Within HSE06 (relaxed in HSE06), hydrogen interstitial in low-density a-InGaZnO4 with a density of 4.75 g cm⁻³ (168-atom model no. 5) (remark: a learned potential made the glass; not checked against measurements; the RPA puts such levels lower in energy) is found to have a conduction band minimum minus the (+1/-1) transition level from the lowest formation energy over sites in each charge state (only the hydride included for -1) of -0.40 eV and an energy of the conduction band minimum relative to the (+1/-1) transition level, between each charge state's most favourable site of -0.27 eV.
The reaction RuCp2 → C10H9Ru* + H* (by C-H scission, with the H going to the surface's N; RuCp2 = bis(cyclopentadienyl)ruthenium) at a full inhibitor layer of butanethiol (bound by BuSH → C4H9S* + ½ H2; 5.6 per nm²), less one molecule per cell, on bare TiN(100) slab (surface cell area 1.78 nm², p = 10 Pa) was studied in transition-state theory on rev-vdW-DF2//r²SCAN+rVV10 (remark: not checked against measurements; a higher saddle may lie on the way; an unconfirmed saddle; other bonds change too; the reference layer relaxed to a lower form; with estimated vibrations), where its activation energy of the reaction from the adsorbed state, from the local Arrhenius slope at 250 °C equals 3.76 eV, its log k (base 10, k in s⁻¹) for the surface reaction from the adsorbed state at 250 °C equals -23.5, its log10(k_rev/s⁻¹) at 250 °C equals 5.3 and its log10(forward TOF / s⁻¹) at 250 °C, without the back reaction equals -32.2.
Within r²SCAN+rVV10//rev-vdW-DF2, the dissociation step *CHCN → *CH + *CN on the (110) facet of W (remark: not checked against measurements) is found to have a reaction energy at infinite separation of the adsorbed species of -1.48 eV.
Within scalar-relativistic PBE0, an isolated Ne⁰–Rh⁰ atom pair (state: lowest found, energy reference: free atoms) (remark: not checked against measurements) is found to have a two-body interaction energy at 1.1 Å separation of 44.95 eV, a two-body interaction energy at 1.2 Å separation of 28.63 eV, a two-body interaction energy at 1.3 Å separation of 18.18 eV, a two-body interaction energy at 1.4 Å separation of 11.46 eV, a two-body interaction energy at 1.5 Å separation of 7.296 eV and a two-body interaction energy at 1.6 Å separation of 4.741 eV.
the reaction NH* → H* + N* on Ru(10-11) was studied in rev-vdW-DF2 (remark: this method missed its lab check), where its forward activation barrier from the adsorbed reactant equals 1.23 eV.
Within DFT (r2SCAN), the recoil ejection of H from the surface of α-cristobalite SiO2(101) with 4.9 Si-H per nm² (kick along the outward normal to the H atom, which has 1 H-Si bond to the surface and is outermost, 1.63 nm² cell at 0 K) is found to have a length of the H-Si bond anchoring it to the surface prior to recoil of 1.47 angstrom, a QTAIM charge of the kicked H atom prior to the kick of -0.65 e and a pre-recoil average Bader net charge of the silicon atoms bonded to it of 3.09 e.
the gas-phase dissociative ionization e⁻ + AlCl3(PH3) → AlCl3⁺ + PH3 + 2 e⁻ was studied in CCSD(T)//ωB97X-D3(BJ) (remark: not checked against measurements), where its E_th (thermochemical, 0 K) equals 12.30 eV.
Within harmonic transition-state theory on optB88-vdW//rev-vdW-DF2, breakdown of Al(CH2CHCH2)(C2H5) already adsorbed on Al/Ir-terminated IrAl(110) into Al(C2H5)* and CH2CHCH2* (remark: the same calculation in rev-vdW-DF2 missed its lab check on barriers) is found to have a log10 k_fwd (s⁻¹) at 200 °C of 10.0, a log10 k_fwd (s⁻¹) at 300 °C of 10.6, a log10 k_fwd (s⁻¹) at 400 °C of 10.9 and a log10 of the reverse reaction rate per site in s⁻¹ at unit coverages and 300 °C of 6.0.
Within r²SCAN on r²SCAN+rVV10 geometries, a C atom (bonded to 2 O and C) of intact adsorbed acetic acid on hydroxylated monoclinic HfO2 (-111) facet with 2.3 terminal OH and 2.3 μ-OH groups per nm² (adsorption density 0.76 nm⁻²) (remark: at best metastable, as a reacted form is lower; less sure, as electrons probably drifted into a level that the hole pulls down) is found to have a net Bader charge of the core-ionized carbon atom, core-hole charge included of 0.49 e and an adsorbate Bader electron gain in the core-hole state (overstates charge transfer) of 0.28.
Within r²SCAN+rVV10, isolated Cs atom on free-standing monolayer 1H-MoS2 containing a tilt grain boundary of misorientation angle 21.8° made of 5- and 7-membered rings with Mo-Mo homoelemental bonds (remark: this method missed its lab check) is found to have an E_ads at the most favorable site, referenced to the isolated atom, positive for binding of 3.64 eV, a transition-state energy relative to the isolated atom, for passage through the sheet of 4.56 eV, an energy of the Cs atom at its global minimum site, bulk Cs as reference of -2.86 eV, a transition-state energy for passing through the sheet, relative to bulk Cs of 5.33 eV, an energy of the most strongly bound site measured from the adatom state on the pristine sheet of -1.46 eV and an energy relative to an adatom on the pristine sheet at the transition state for passing through of 6.73 eV.
Within r²SCAN + transition-state theory with a kT/h prefactor, an N-Si2 dangling bond near the polar Al0.25Ga0.75N/Si3N4 interfaces (5.2 Å into the amorphous Si3N4 from interface 1, the metal face, (0001), of Al0.25Ga0.75N against Si3N4, total charge +1, reaction: N-H + H on an anion → bare N + H2) (remark: one path at one site in one model; the bonds that change differ from those named; a lower spin state wasn't relaxed; not checked against measurements) is found to have a lg(k_f/s⁻¹), ZPE-corrected, at 125 °C of -46.3, a lg(k_f/s⁻¹), ZPE-corrected, at 400 °C of -21.9, a log10 k_r (s⁻¹, ZPE-corrected, T = 125 °C) of -2.9 and a log10 k_r (s⁻¹, ZPE-corrected, T = 400 °C) of 3.8.
aqueous complex formation ([Co(H2O)6]^2+ + C4H4O6^2- = [Co(C4H4O6)(H2O)3] + 3 H2O) (ligand, in any protonation state: L-tartrate) was studied in ωB97M-V/SMD//B3LYP-D4 with 12 explicit outer waters (remark: this method missed its lab check; the method's mean absolute error on like measurements is 1.8 log units), where its common logarithm of the equilibrium binding constant at 25 °C equals 5.5 and its standard Gibbs energy of reaction (Δ_rG°) at 25 °C equals -31.2 kJ/mol.